Calculated properties

Q: What does PBEsol give for ScAlO$_{3}$ (010) [P2$_{1}$/m, No. 11] (t$_{film}$ = 8.1 Å)?
A: The E$_{vac}$ − E$_{CBM}$ is 1.82 eV.

Task: estimate the HISS+SOC result for a (11-20) film of BaCdOS (about 8 Å thick (on the ordered crystal's own axes)).
Answer: E$_{vac}$ − E$_{CBM}$ 1.89 eV

Q: What does r2SCAN give for NaZnAsO$_{4}$ (100) [I-4, No. 82] (t$_{film}$ = 7.7 Å)?
A: The E$_{vac}$ − E$_{CBM}$ is 4.01 eV.

Task: estimate the HSEsol result for a sheet of Sn$_{2}$Ge$_{2}$S$_{3}$Se$_{5}$ [Pm, No. 6] (N = 2 layers) (remark: doubtful).
Answer: E$_{vac}$ − E$_{CBM}$ 5.61 eV